orthorhombic Ba3P4 (space group Fdd2, orthorhombic), (010) face, 9.2 Å slab | CHGNet 0.3.0 (machine-learned potential) | surface energy: 0.15 J/m2
monoclinic InAlGa2O6 (space group Cm, monoclinic), neutral oxygen vacancy (site 2 of 6), periodic cell with 30 atoms | DFT-PBEsol | largest shift of a host atom: 0.443 Å
TaSnSeS3, two-dimensional (2D) nanosheet | DFT-r2SCAN | work function: 5.42 eV
orthorhombic GeSi2N4 (space group Imma, orthorhombic), carbon-for-nitrogen substitution (next to 1 Ge and 3 Si), substitution level 1/16 | DFT-PBEsol | lattice constant a: 5.582 Å | lattice constant b: 5.647 Å | lattice constant c: 7.945 Å | mean distance from the doped site to its 4 nearest neighbours: 1.938 Å | change in volume per atom: 1.110 %